Within HSE06, Ca on Ga's site next to Si on Ga's site in wurtzite GaN (P63mc) (charge +1, spin 1/2, about C1 symmetry, nucleus: Ga with 4 N at 1.94 to 1.95 Å, 3.38 Å from the atom with the most spin) is found to have a ⁶⁹Ga quadrupolar coupling constant CQ of -3.71 MHz, an asymmetry of the EFG tensor of 0.30, a local spin population from Voronoi analysis of -0.002 electrons, a s-orbital spin population in the atom's PAW sphere of -0.001 electrons and a p-orbital spin population in the atom's PAW sphere of -0.001 electrons.